Simulation summary

When the reaction Ru(acac)2* → Ru(CH3C(O)CHC(CH2)O)(acac)* + H* on Ru(10-11) (acac: acetylacetonate) is calculated with rev-vdW-DF2, the stretched C-H bond length in the TS geometry (bond breaking) is 1.41 Å, the imaginary frequency of the transition state (magnitude, rigid slab) is 696 1/cm, the transition-state net Bader charge of the adsorbate is -1.21 e and the zero-point energy contribution to the forward activation barrier is -0.10 eV. We ran rev-vdW-DF2 on the reaction CH3CH(CH3)O* → CH3C(CH3)O* + H* on Al-terminated γ-TiAl(110) and found that its stretched C-H bond length in the TS geometry (bond breaking) is 1.59 Å, its imaginary frequency of the transition state (magnitude, rigid slab) is 1064 1/cm, its transition-state net Bader charge of the adsorbate is -1.64 e and its zero-point energy contribution to the forward activation barrier is -0.18 eV. We ran rev-vdW-DF2 on the reaction N(CH3)2* → CH3NCH2* + H* on Si-terminated tetragonal MoSi2(112) precovered with 1.6 N(CH3)2 per nm² (1.24 nm² of surface per periodic cell) and found that its stretched C-H bond length in the TS geometry (bond breaking) is 1.77 Å, its imaginary frequency of the transition state (magnitude, rigid slab) is 649 1/cm, its transition-state net Bader charge of the adsorbate is -0.75 e and its zero-point energy contribution to the forward activation barrier is -0.16 eV. We ran rev-vdW-DF2 on the decomposition of surface-bound CHC(O)O to surface-bound CC(O)O and hydrogen adatom on Mo(110) and found that its stretched C-H bond length in the TS geometry (bond breaking) is 1.51 Å, its imaginary frequency of the transition state (magnitude, rigid slab) is 1065 1/cm, its transition-state net Bader charge of the adsorbate is -1.87 e and its zero-point energy contribution to the forward activation barrier is -0.14 eV. When the reaction Rh(MeCp)* + O* → Rh(cyclo[C(CH2)CHCHCHCH])* + OH* on Rh(111) is calculated with rev-vdW-DF2 (remark: the barrier may be too low, as DFT didn't follow the whole path), the stretched C-H bond length in the TS geometry (bond breaking) is 1.62 Å, the transition-state H–O distance for the bond being formed is 1.07 Å, the imaginary frequency of the transition state (magnitude, rigid slab) is 206 1/cm, the transition-state net Bader charge of the adsorbate is -0.34 e and the zero-point energy contribution to the forward activation barrier is -0.12 eV. When the reaction Me-amd* → CH3NC(CH3)NCH2* + H* on Al/Rh-terminated RhAl(110) (Me-amd: N,N'-dimethylacetamidinate) is calculated with rev-vdW-DF2, the stretched C-H bond length in the TS geometry (bond breaking) is 1.54 Å, the imaginary frequency of the transition state (magnitude, rigid slab) is 851 1/cm, the transition-state net Bader charge of the adsorbate is -0.91 e and the zero-point energy contribution to the forward activation barrier is -0.14 eV. When CHCHCHC(ads) → CCHCHC(ads) + H(ads) on Si-terminated NbSi$_2$(10-12) is calculated with rev-vdW-DF2, the stretched C-H bond length in the TS geometry (bond breaking) is 1.56 Å, the imaginary frequency of the transition state (magnitude, rigid slab) is 1120 1/cm, the transition-state net Bader charge of the adsorbate is -2.88 e and the zero-point energy contribution to the forward activation barrier is -0.14 eV. When the reaction CH3CH2CH3* → CH3CH2CH2* + H* on Cu(111) is calculated with rev-vdW-DF2, the stretched C-H bond length in the TS geometry (bond breaking) is 1.84 Å, the imaginary frequency of the transition state (magnitude, rigid slab) is 723 1/cm, the transition-state net Bader charge of the adsorbate is -0.18 e and the zero-point energy contribution to the forward activation barrier is -0.17 eV. When CH$_3$C(CH$_3$)N* → CH$_3$C(CH$_2$)N* + H* on Al/Ni-terminated NiAl(110) is calculated with rev-vdW-DF2, the stretched C-H bond length in the TS geometry (bond breaking) is 1.75 Å, the imaginary frequency of the transition state (magnitude, rigid slab) is 611 1/cm, the transition-state net Bader charge of the adsorbate is -1.34 e and the zero-point energy contribution to the forward activation barrier is -0.19 eV. When the reaction CCHCHO* → CCHCO* + H* on Co(0001) is calculated with rev-vdW-DF2, the stretched C-H bond length in the TS geometry (bond breaking) is 1.58 Å, the imaginary frequency of the transition state (magnitude, rigid slab) is 761 1/cm, the transition-state net Bader charge of the adsorbate is -1.11 e and the zero-point energy contribution to the forward activation barrier is -0.17 eV. We ran rev-vdW-DF2 on the decomposition of surface-bound HCHO to surface-bound HCO and H on Ir(111) with 13.6 coadsorbed F atoms per nm² (1.03 nm² of surface per periodic cell) and found that its stretched C-H bond length in the TS geometry (bond breaking) is 1.24 Å, its imaginary frequency of the transition state (magnitude, rigid slab) is 213 1/cm, its transition-state net Bader charge of the adsorbate is 0.22 e and its zero-point energy contribution to the forward activation barrier is -0.09 eV. When the dissociation of adsorbed CHNH$_2$ into adsorbed CNH$_2$ and H on Ni/Si-terminated NiSi(010) (b < a < c setting) is calculated with rev-vdW-DF2, the stretched C-H bond length in the TS geometry (bond breaking) is 1.91 Å, the imaginary frequency of the transition state (magnitude, rigid slab) is 378 1/cm, the transition-state net Bader charge of the adsorbate is -1.12 e and the zero-point energy contribution to the forward activation barrier is -0.19 eV. When the reaction Ti(N(CH3)2)3(Cp)* → Ti(cyclo[CCHCHCHCH])(N(CH3)2)3* + H* on Al-terminated Al3Ti(110) is calculated with rev-vdW-DF2, the stretched C-H bond length in the TS geometry (bond breaking) is 1.39 Å, the imaginary frequency of the transition state (magnitude, rigid slab) is 660 1/cm, the transition-state net Bader charge of the adsorbate is -1.63 e and the zero-point energy contribution to the forward activation barrier is -0.18 eV. When the cyclo[C(CHCH$_2$)CCCHCH](a) → cyclo[C(CHCH)CCCHCH](a) + H(a) step on a NiSi$_2$(111) slab with Si termination is calculated with rev-vdW-DF2, the stretched C-H bond length in the TS geometry (bond breaking) is 1.64 Å, the imaginary frequency of the transition state (magnitude, rigid slab) is 841 1/cm, the transition-state net Bader charge of the adsorbate is -2.27 e and the zero-point energy contribution to the forward activation barrier is -0.20 eV. When the decomposition of surface-bound CCHCHCHO to surface-bound CCHCHCO and hydrogen adatom on W(110) is calculated with rev-vdW-DF2, the stretched C-H bond length in the TS geometry (bond breaking) is 1.48 Å, the imaginary frequency of the transition state (magnitude, rigid slab) is 856 1/cm, the transition-state net Bader charge of the adsorbate is -2.07 e and the zero-point energy contribution to the forward activation barrier is -0.14 eV. When the surface step N(CH$_3$)$_2$(ads) → CH$_3$NCH$_2$(ads) + H(ads) on CsCl-structured RuSi(110) with mixed Ru/Si termination is calculated with rev-vdW-DF2, the stretched C-H bond length in the TS geometry (bond breaking) is 1.55 Å, the imaginary frequency of the transition state (magnitude, rigid slab) is 736 1/cm, the transition-state net Bader charge of the adsorbate is -0.74 e and the zero-point energy contribution to the forward activation barrier is -0.13 eV. We ran rev-vdW-DF2 on the reaction Ti(CH3)2Cp2* → Ti(cyclo[CCHCHCHCH])(CH3)2(Cp)* + H* on Si-terminated C49-TiSi2(021) (axes a < c < b) (remark: the barrier may be far too high, as the path may not begin at the reactant's lowest pose) and found that its stretched C-H bond length in the TS geometry (bond breaking) is 1.63 Å, its imaginary frequency of the transition state (magnitude, rigid slab) is 1016 1/cm, its transition-state net Bader charge of the adsorbate is -0.68 e and its zero-point energy contribution to the forward activation barrier is -0.22 eV. When CH$_3$CHCH$_2$(ads) → CH$_3$CHCH(ads) + H(ads) on Al-terminated RuAl(100) is calculated with rev-vdW-DF2, the stretched C-H bond length in the TS geometry (bond breaking) is 1.47 Å, the imaginary frequency of the transition state (magnitude, rigid slab) is 715 1/cm, the transition-state net Bader charge of the adsorbate is -1.44 e and the zero-point energy contribution to the forward activation barrier is -0.15 eV. When CH$_3$CH(CH$_3$)NCH$_2$* → CH$_3$CH(CH$_3$)NCH* + H* on Al/Co-terminated CoAl(110) is calculated with rev-vdW-DF2, the stretched C-H bond length in the TS geometry (bond breaking) is 1.50 Å, the imaginary frequency of the transition state (magnitude, rigid slab) is 630 1/cm and the transition-state net Bader charge of the adsorbate is -0.99 e. We ran rev-vdW-DF2 on the elementary step CH$_3$C(CH$_3$)N* + * → CH$_3$C(CH$_2$)N* + H* on θ-CuAl$_2$(001) with Al termination and found that its stretched C-H bond length in the TS geometry (bond breaking) is 1.51 Å, its imaginary frequency of the transition state (magnitude, rigid slab) is 1019 1/cm, its transition-state net Bader charge of the adsorbate is -1.94 e and its zero-point energy contribution to the forward activation barrier is -0.17 eV. We ran rev-vdW-DF2 on CH$_2$CCH(ads) → CHCCH(ads) + H(ads) on Si-terminated CoSi$_2$(111) and found that its stretched C-H bond length in the TS geometry (bond breaking) is 1.61 Å, its imaginary frequency of the transition state (magnitude, rigid slab) is 832 1/cm, its transition-state net Bader charge of the adsorbate is -2.14 e and its zero-point energy contribution to the forward activation barrier is -0.18 eV.